Computed values

Q: What does DFT (r2SCAN) give for Si at the P position in Ag2SrLi2P2 (space group R-3m, no. 166) (substituted fraction x = 1/8)?
A: The substitution energy is 1.49 eV.

Task: estimate the TASK result for a (110)-oriented surface of Pt4MoNb (space group Pmmm, no. 47) (d_slab = 9.1 Å).
Answer: density of states within about 0.2 eV of the Fermi level 0.718 states/eV per atom